Computed values

monoclinic ordered MoSe1.25Te0.75 in Pm, -1.5% (001) biaxial strain, out-of-plane dimension fixed | PBE+D3(BJ) | mean distance to the nearest neighbour: 2.565 Å | shortest distance from Mo to its first shell of neighbours: 2.517 Å | longest distance from Mo to its first shell of neighbours: 2.702 Å
orthorhombic Ti2LaNaS6 in Amm2 | DFT (PBEsol) (remark: doubtful: the cell isn't fully relaxed) | volume: 21 Å³/atom
trigonal Hf3SnPb2O9 in P-3m1 | DFT (PBE) (remark: doubtful: it includes the strain energy of another functional's geometry) | energy of formation: -2.6 eV/atom
AlInN2 in R3m, +2% biaxial strain in the (0001) plane, other dimensions held | DFT (PBE) | calculated smallest direct gap: 0.814 eV; vs measured: Al0.5In0.5N (alloy, wurtzite, P63mc): optical gap = 2.56 eV (film, sputtered on sapphire, degenerate n-type 10^20-10^21 cm-3, Burstein-Moss shifted)
Ca2WTeO8 in I-4, -3% biaxial strain in the (100) plane, other dimensions held | DFT (PBEsol) | mean electron mass: 1.16 m_e
TiLuSc2O6 in R32 | DFT (PBE) | density: 5.477 g/cm³ | mean distance to the nearest neighbour: 2.013 Å | lattice constant a: 5.560 Å | lattice constant c: 13.89 Å | mean distance from the Lu site to its 3 nearest neighbours: 2.099 Å
WSSe, two-dimensional crystal | HSE03 | calculated smallest direct gap: 2.018 eV
HfTiO4 in P-4m2 | DFT (PBEsol) (remark: doubtful) | hole mass (harmonic mean over directions): 1.147 m_e
perovskite MnRbF3 | DFT (LDA) (remark: not the ground state) | largest spin moment on one atom: 4.894 μB
trigonal ordered Al0.25Ga0.75N in P3m1 | GFN1-xTB (tight binding) | lowest optical phonon at the zone centre (negative if imaginary): 72.41 cm⁻¹
rhombohedral NbTiCSi in R3m | PET-OMAD-S (machine-learned potential) | lowest optical phonon at the zone centre (negative if imaginary): 160.0 cm⁻¹
CdI2-type FeI2, (0001)-plane biaxial strain: -1.5% | rev-vdW-DF2 | net moment: 0.0 μB/atom
cubic double perovskite ReCrSr2O6 | DFT (PBEsol) (remark: doubtful) | density of states within about 0.2 eV of the Fermi level: 0.233 states/eV per atom | spin polarisation near the Fermi level: -98.80 % | largest spin moment on one atom: 2.196 μB
tetragonal Be2CdGe2 in P4/nmm | PBEsol+D3 (remark: doubtful) | density of states within about 0.2 eV of the Fermi level: 0.172 states/eV per atom
β-SnSe, (010)-plane biaxial strain: +0.75% | B3LYP (remark: doubtful: the step to a band edge, which was taken from another method's bands, may not hold here) | calculated band gap: 1.3 eV; vs measured: unstrained SnSe (phase not stated): band gap = 0.9 eV (indirect, bulk)
zinc-blende GaP | DFT (PBE) | static permittivity: 13; vs measured: static permittivity = 11.15 (zincblende, 300 K)